Computed values

According to vdW-DF-C09, a neutral Si vacancy (site 2 of 4) in PbSi4C5 (R3m) (30-atom cell) (remark: doubtful: the moment doesn't fit the electron count, so bands are partly filled on this k-mesh) has a net magnetic moment of the simulation cell (spin only) of 1.103 μ_B and a maximum spin magnetic moment on a single atom of 0.463 μ_B.
At the PBEsol level, a neutral Br-on-As antisite in Sr₃AsBr₃ (Pm3̄m) (simulation box of 28 atoms) shows a net magnetic moment of the simulation cell (spin only) of 0.008 μ_B and a maximum spin magnetic moment on a single atom of 0.000 μ_B.
According to TPSS, O substituting for N (next to 3 Zr) in Zr3Si3N8 (R3) (1 in 16) (remark: doubtful: the moment doesn't fit the electron count, so bands are partly filled on this k-mesh) has a net magnetic moment of the simulation cell (spin only) of 0.852 μ_B and a maximum spin magnetic moment on a single atom of 0.041 μ_B.
According to LDA, a neutral vacant Zn site (site 1 of 2) in Mg₃CdZn₂O₆ (P3m1) (simulation box of 36 atoms) (remark: doubtful: the moment doesn't fit the electron count, so bands are partly filled on this k-mesh) has a net magnetic moment of the simulation cell (spin only) of 1.747 μ_B and a maximum spin magnetic moment on a single atom of 0.277 μ_B.
At the PBE+D3(BJ) level, a neutral vacant Si site (site 1 of 2) in Ba₃SrSi₈ (R32) (simulation box of 24 atoms) shows a net magnetic moment of the simulation cell (spin only) of 0.008 μ_B and a maximum spin magnetic moment on a single atom of 0.001 μ_B.
At the MS2 level, a neutral vacant Cd site in CdZn₂O₃ (P6₃mc) (simulation box of 36 atoms) (remark: doubtful: the moment doesn't fit the electron count, so bands are partly filled on this k-mesh) shows a net magnetic moment of the simulation cell (spin only) of 1.75 μ_B and a maximum spin magnetic moment on a single atom of 0.374 μ_B.
According to r2SCAN, O-site As (site 1 of 3) in Ruddlesden–Popper Ba₃Zr₂O₇ (1 in every 14 substituted) (remark: doubtful) has a net magnetic moment of the simulation cell (spin only) of 1 μ_B.
According to r2SCAN, Zn-site Ga (site 3 of 5) in CdZn₅S₃Se₃ (P3m1) (5% Ga substitution) (remark: doubtful: the moment doesn't fit the electron count, so bands are partly filled on this k-mesh) has a net magnetic moment of the simulation cell (spin only) of 0.779 μ_B and a maximum spin magnetic moment on a single atom of 0.203 μ_B.
According to LDA, a neutral vacant Cd site (site 1 of 3) in Cd₅ZnO₆ (P3̄m1) (simulation box of 36 atoms) (remark: doubtful: the moment doesn't fit the electron count, so bands are partly filled on this k-mesh) has a net magnetic moment of the simulation cell (spin only) of 1.004 μ_B and a maximum spin magnetic moment on a single atom of 0.098 μ_B.
At the revTPSS level, O-site P in a sheet of NaOH (sodium hydroxide) (25% P substitution) shows a net magnetic moment of the simulation cell (spin only) of 1 μ_B and a maximum spin magnetic moment on a single atom of 0.383 μ_B.
At the PBE level, a neutral vacant P site (site 4 of 4) in In₅P₄As (Cm) (simulation box of 30 atoms) (remark: doubtful) shows a net magnetic moment of the simulation cell (spin only) of 0.103 μ_B and a maximum spin magnetic moment on a single atom of 0.008 μ_B.
At the vdW-DF-cx level, a neutral vacant In site (site 2 of 2) in In₂GaAlO₆ (R3) (simulation box of 40 atoms) shows a net magnetic moment of the simulation cell (spin only) of 3 μ_B and a maximum spin magnetic moment on a single atom of 0.383 μ_B.
According to PBEsol, P substituting for O (4-fold site) in Ba2NdNbO6 (C2/m) (16.7% P) (remark: doubtful) has a net magnetic moment of the simulation cell (spin only) of 2.106 μ_B and a maximum spin magnetic moment on a single atom of 2.663 μ_B.
According to r2SCAN+D3(BJ)-ATM, F substituting for O (site 2 of 4) in Lu2TaNbO8 (P2) (1 in 16) has a net magnetic moment of the simulation cell (spin only) of 1 μ_B and a maximum spin magnetic moment on a single atom of 0.375 μ_B.
At the PBEsol level, a neutral Al-on-As antisite in InAlPAs (Cc) (simulation box of 32 atoms) (remark: doubtful: the moment doesn't fit the electron count, so bands are partly filled on this k-mesh) shows a net magnetic moment of the simulation cell (spin only) of 0.936 μ_B and a maximum spin magnetic moment on a single atom of 0.085 μ_B.
According to vdW-DF2, N-site O (site 4 of 4) in ScAl₅N₆ (R3) (1 in every 12 substituted) has a net magnetic moment of the simulation cell (spin only) of 0.905 μ_B and a maximum spin magnetic moment on a single atom of 0.195 μ_B.
At the r2SCAN level, a neutral Cl vacancy (12-fold site) in orthorhombic BaCl2 (Pnma) (24-atom cell) shows a net magnetic moment of the simulation cell (spin only) of 1.003 μ_B and a maximum spin magnetic moment on a single atom of 0.024 μ_B.
According to PBE, Ti-site In in TiSiO₄ (titanium orthosilicate) (F4̄3m) (1 in every 4 substituted) has a net magnetic moment of the simulation cell (spin only) of 1 μ_B and a maximum spin magnetic moment on a single atom of 0.133 μ_B.
According to PBE+D3(BJ), P-site C (next to 3 Al and 1 In) in In₄AlP₃As₂ (R3m) (16.7% C substitution) (remark: doubtful) has a net magnetic moment of the simulation cell (spin only) of 0.281 μ_B and a maximum spin magnetic moment on a single atom of 0.127 μ_B.
According to LDA, a neutral vacant Sc site (site 2 of 2) in Sc₃Al₂N₅ (C2/m) (simulation box of 30 atoms) (remark: doubtful: the moment doesn't fit the electron count, so bands are partly filled on this k-mesh) has a net magnetic moment of the simulation cell (spin only) of 1.145 μ_B and a maximum spin magnetic moment on a single atom of 0.343 μ_B.
At the LDA level, Nb-site Sn in NbVO₅ (Cm) (1 in every 4 substituted) (remark: doubtful) shows a net magnetic moment of the simulation cell (spin only) of 0.267 μ_B and a maximum spin magnetic moment on a single atom of 0.026 μ_B.
According to PBE, Al substituting for Si (6-fold site) in Ge3Si3N8 (Imm2) (1 in 6) has a net magnetic moment of the simulation cell (spin only) of 0.909 μ_B and a maximum spin magnetic moment on a single atom of 0.068 μ_B.
At the PBEsol level, Mo-site Nb in WMoO₆ (P4cc) (1 in every 4 substituted) (remark: doubtful: the moment doesn't fit the electron count, so bands are partly filled on this k-mesh) shows a net magnetic moment of the simulation cell (spin only) of 0.537 μ_B and a maximum spin magnetic moment on a single atom of 0.062 μ_B.
According to PBE+D3, a neutral Zn-on-Te antisite in wurtzite zinc telluride (P6₃mc) (simulation box of 36 atoms) (remark: doubtful) has a net magnetic moment of the simulation cell (spin only) of 0.500 μ_B and a maximum spin magnetic moment on a single atom of 0.177 μ_B.